First-principles data

Co, (0001)-oriented slab, thickness ≈ 10 Å, Rh substituted for the outermost Co | LDA | work function Φ 5.56 eV
(11-20) Co2MoSi3 surface (R3m), 5.7 Å thick film | r2SCAN (remark: doubtful) | work function Φ 4.56 eV
LuAu3, (100)-oriented slab, approximately 7 Å thick | r2SCAN | work function Φ 4.27 eV
V5Co (Cmmm), (010) surface, 12.2 Å film | r2SCAN | work function Φ 4.85 eV
(1 0 0) TaV2Co5 surface (I4/mmm), 9.0 Å thick film | HSE06 | work function Φ 4.46 eV
(1 0 0) MgLaSn surface (P4/nmm), 18.4 Å thick film | HSE06 | work function Φ 3.43 eV
(1 1 0) Rh2CoSe6 surface (C2/m), 7.2 Å thick film | PBEsol | work function Φ 5.24 eV
(0 0 1) UWC2 surface (Pnma), 16.5 Å thick film | PBEsol | work function Φ 4.86 eV
LaAgCuGe2 (I-4m2), (100) surface, 6.4 Å film | r2SCAN | work function Φ 3.92 eV
Ti6Bi2N, (0001)-oriented slab, ~14 Å thick, indexed on the ordered crystal's axes | LDA | work function Φ 4.16 eV
YSc2Cu, (110)-oriented slab, slab thickness of about 8 Å, indexed in the ordered cell, Sc atoms nearest the surface replaced with Hf | HSE06 (remark: doubtful) | work function Φ 3.55 eV
(1 1 0) Pd7SnP2 surface (Fmmm), 5.9 Å thick film | PBEsol | work function Φ 4.62 eV
(1 0 0) Au3In4Sb2 surface (Immm), 9.3 Å thick film | optB88-vdW | work function Φ 4.16 eV
(11-20) Y3Se2 surface (R-3m), 5.8 Å thick film | PBEsol | work function Φ 2.95 eV
Sc2HfIn3 (P4/mmm), (110) surface, 4.5 Å film | HSE12s | work function Φ 3.68 eV
(0 1 0) Au3O4 surface (P21/c), 13.6 Å thick film | HSE06 | work function Φ 6.92 eV
(0 1 0) Y3RhNi surface (P21/m), 7.9 Å thick film | LDA | work function Φ 2.50 eV
(1 0 1) Sc5PtIn4 surface (P4/mmm), 9.6 Å thick film | r2SCAN+SOC | work function Φ 3.53 eV
(11-20) MoRuGe surface (P-6m2), 6.3 Å thick film | HSE06 | work function Φ 4.55 eV
AgAl (Pmmn), (001) surface, 4.7 Å film | r2SCAN | work function Φ 4.11 eV
(1 0 0) CaAuGa surface (Imm2), 9.0 Å thick film | r2SCAN | work function Φ 3.56 eV
(1 1 0) MgNi2Ga surface (P4/mmm), 6.2 Å thick film | r2SCAN | work function Φ 4.48 eV
CuFeSb (P4/nmm), (100) surface, 5.8 Å film | PBEsol | work function Φ 4.51 eV
(0 0 1) Ta2Nb9 surface (C2/m), 18.6 Å thick film | r2SCAN | work function Φ 3.85 eV
MnPt2Ni9, (0001)-oriented slab, ~12 Å slab cut parallel to the {111} planes of the cubic parent structure | r2SCAN | work function Φ 4.89 eV
(1 1 1) RhNi3 surface (Pm-3m), 8.2 Å thick film | r2SCAN (remark: doubtful) | work function Φ 4.95 eV
Ni2CuIn2, (11-20)-oriented slab, ~8 Å thick, indexed on the ordered crystal's axes | HSE06 | work function Φ 4.33 eV
(1 0 0) FePd6Zn5 surface (C2/m), 13.0 Å thick film | HISS | work function Φ 4.59 eV
(1 1 0) NbMnRuIr surface (F-43m), 6.5 Å thick film | PBEsol | work function Φ 4.70 eV
(0 0 1) Au2Al surface (Pnma), 17.7 Å thick film | HSE06 | work function Φ 4.92 eV
(1 0 0) W5Ag3 surface (Immm), 6.7 Å thick film | HSE06 (remark: doubtful: the cells may differ in a second way, such as a distortion that only some of them made, so their differences needn't come from the stated change) | work function Φ 4.41 eV
(1 0 0) WRh2Cu surface (I4/mmm), 5.8 Å thick film | r2SCAN | work function Φ 4.86 eV